Simulation summary

We ran r2SCAN+SOC on a (1 1 0) slab of Zr₃In₂Al in P4/mmm (slab thickness = 4.4 Å) and found that its E_vac − E_F is 3.76 eV. When a (0 0 1) slab of Pt₈In in I4/mmm (slab thickness = 5.9 Å) is calculated with DFT (r2SCAN), the electronic density of states near the Fermi level (within about 0.2 eV) is 1.062 states/eV per atom. When an Al_Fe center in hcp elemental iron in P6₃/mmc (1-in-36 replacement) is calculated with v2-sregTM (remark: doubtful: the cells may be in different spin or electronic states, so their differences needn't come from the stated change), the cell spin magnetic moment is 4.271 Bohr magnetons. When Na substituting for W in ZnWO4 in P2/c (1 in 4) is calculated with DFT (r2SCAN), the cell spin magnetic moment is 5 Bohr magnetons and the maximum local spin moment is 0.826 Bohr magnetons. We ran DFT (PBEsol) on a Li_Mg center in Mg₂Ga in P6₃/mmc (1-in-36 replacement) (remark: doubtful) and found that its energy of substitution is -0.17 eV. When Cs4IrS3O in P1 is calculated with DFT (r2SCAN) (remark: not the ground state), the formation energy is -1.04 eV atom⁻¹. We ran TPSS on CsRb2K2LiBi2 in R-3m and found that its hole conductivity effective mass (directional harmonic mean) is 0.866 mₑ and its enthalpy of mixing ΔH_mix from the R3̄m end members Rb₃K₂LiBi₂ and Cs₃K₂LiBi₂ is -2.554 meV per atom. As measured, SrSiO3 (C2/c) has a formation enthalpy of -1633.9 kJ/mol (298 K). We ran DFT (r2SCAN) on δ′-strontium metasilicate and found that its formation energy is -3.25 eV atom⁻¹. When a (101̄0) slab of Al₅Si in P6̄2m (slab thickness = 4.2 Å) is calculated with DFT (r2SCAN), the average nearest-neighbor distance ⟨d_NN⟩ is 2.661 Å, the film thickness measured between the outermost atomic centers is 2.781 Å and the shortest nearest-neighbor distance is 2.655 Å. We ran DFT (LDA) on a (001) surface slab of manganese disilicide (around 15 angstroms thick, outermost silicon swapped out for tin) and found that its electronic density of states near the Fermi level (within about 0.2 eV) is 0.577 states/eV per atom, its spin polarization around the Fermi energy is 45.92 % and its maximum local spin moment is 0.559 Bohr magnetons. We ran DFT (PBEsol) on a Va_Ca[0] center in isokite (CaMgPO₄F) (supercell of 32 atoms) and found that its cell spin magnetic moment is 2 Bohr magnetons and its maximum local spin moment is 0.196 Bohr magnetons. When the (10-10) surface of TaMoAs2 in P-3m1 (11.5 Å film) is calculated with HISS+SOC, the electronic density of states near the Fermi level (within about 0.2 eV) is 0.372 states/eV per atom. When a Va_Sb[0] center (site 2 of 2) in Ca₈Sb₅Te in I4̄ (28-atom supercell, elemental reference states) is calculated with DFT (PBEsol), the defect formation enthalpy ΔH_f is 1.68 eV. When TaRuP in Pnma is calculated with DFT (r2SCAN), the electronic density of states near the Fermi level (within about 0.4 eV) is 0.300 states/eV per atom. When a Te_Cl center in CsO₃Cl in R3m (1-in-7 replacement) is calculated with DFT (PBEsol), the cell spin magnetic moment is 1 Bohr magnetons and the maximum local spin moment is 0.185 Bohr magnetons. When a (1 0 1) slab of CaLa₂Pd₂ in P4/mbm (slab thickness = 12.7 Å) is calculated with HISS (remark: doubtful: it includes the strain energy of another functional's geometry), the surface energy σ is 0.95 J/m^2. When RhNiCu₂ in C2/m is calculated with SevenNet-l3i5 (machine-learned potential), the cell volume per atom is 12.3 Å³ per atom. We ran TM on a (1 0 0) slab of Ti₂PdNi₂ in P4/mbm (slab thickness = 13.5 Å) and found that its electronic density of states near the Fermi level (within about 0.2 eV) is 0.744 states/eV per atom. When a (010) surface slab of TiRh₂ (approximately 8 Å thick) is calculated with hybrid DFT (HSE06), the electronic density of states near the Fermi level (within about 0.2 eV) is 0.474 states/eV per atom. When AgRh₃Pt₅ in Fmm2 is calculated with PET-OMAD-S (machine-learned potential), the bulk modulus K is 248 GPa. When Cr₃WMo₂C₆ in P3m1 is calculated with PET-OMat-S (machine-learned potential), the second-order elastic constant C44 is 256.8 GPa and the Hill-averaged Poisson ratio is 0.212. We ran SevenNet-l3i5 (machine-learned potential) on Hf₄TiN₅ in I4/m (remark: without LO-TO splitting) and found that its highest phonon wavenumber at q = 0 (without LO–TO splitting) is 481 cm-1. When Ti₃Rh₂Pd in P4/mmm is calculated with MS1 (remark: doubtful: it includes the strain energy of another functional's geometry), the formation energy is -0.76 eV atom⁻¹. When a neutral Ca vacancy in CaCr2HfO6 in R3 (40-atom cell) is calculated with DFT (PBEsol) (remark: doubtful: the moment doesn't fit the electron count, so bands are partly filled on this k-mesh), the calculated largest eigenvalue gap in the neighborhood of the Fermi level is 1.208 eV and the calculated electronic gap between occupied and empty levels is 0.000 eV.